## TiN (titanium(III) nitride) (space group Fm3̄m, cubic), ordered substitutional alloy with Ir occupying 1/8 of the Ti sites, neutral Ti7IrN8 cell of symmetry Fm-3m, in tension along [100], other stresses relaxed
RPBE results
true tensile stress at 1% strain: 1.78 GPa
true tensile stress at 1.38% strain: 1.90 GPa
true tensile stress at 1.75% strain: 2.04 GPa
true tensile stress at 2.5% strain: 2.55 GPa
true tensile stress at 5% strain: 4.95 GPa
true tensile stress at 7.5% strain: 7.07 GPa

## pristine (111) facet of Al, ordered monolayer of the thiol C18H38S (R-SH → RS* + ½ H2, R = octadecyl), grafting density 4.15 molecules/nm², 2 per simulation cell
optB88-vdW on rev-vdW-DF2 geometries results
remark: not checked against measurements; noisy by about 0.05 eV
substrate work function before coating: 4.21 eV

## SnS-type GeSe monolayer, at -2% strain along the zigzag axis with the other axis held, in a form that is relaxed from a start with the two planes slid opposite ways, and the metals close together between the chalcogens, on the polar form's lattice
GGA-PBEsol results
remark: not checked against measurements
total energy minus that of the polar form: 59.15 meV per 4-atom cell

## low-cristobalite SiO₂(101) (single-silanol coverage: 4.9 nm⁻²), band of the O-H stretch of OH bonded to Si (the lower in wavenumber of 2 such; one mode per cell) at the reacting site after the step Zn-O-H* + HfCl4 → Zn-O-HfCl3* + HCl (earlier: ZnMe2 binds at O-H and loses Me as CH4, then H2O replaces the grafted group's Me with OH, releasing CH4), lateral cell size 1.6 nm²
GGA-PBEsol results
remark: not checked against measurements; the product may have lower forms; rough, from few k-points
IR intensity per cell summed over both in-plane directions: 96 km/mol